Calculated properties

The reaction Ru(tmm)(CO)3 → Ru(tmm)(CO)2* + CO (Ru(tmm)(CO)3 = tricarbonyl(trimethylenemethane)ruthenium) at a full inhibitor layer of (dimethylamino)trimethylsilane (bound by SiMe3(NMe2) + H* → SiC3H9* + C2H7N; 2.5 per nm²) on a-HfO₂ with an OH site density of 6.7 sites/nm² (lateral cell area: 1.19 nm²) was studied in r2SCAN+rVV10 (remark: an unconfirmed saddle; one patch of a glass that a learned potential made), where its reacting Ru–O bond distance at the saddle point equals 2.79 Å and its reacting Ru–C bond distance at the saddle point equals 2.38 Å.

Within r2SCAN+rVV10, the reaction Ru(tmm)(CO)3 → Ru(tmm)(CO)2* + CO (Ru(tmm)(CO)3 = tricarbonyl(trimethylenemethane)ruthenium) at a full inhibitor layer of benzotriazole (bound by benzotriazole + OH* → C6H4N3* + H2O; 2.1 per nm²) on amorphous SiO2 with 4.1 OH per nm² (1.45 nm² cell) (remark: an unconfirmed saddle; one patch of a glass that a learned potential made; the slab has a lower form) is found to have a reacting Ru–O bond distance at the saddle point of 2.81 Å and a reacting Ru–C bond distance at the saddle point of 3.00 Å.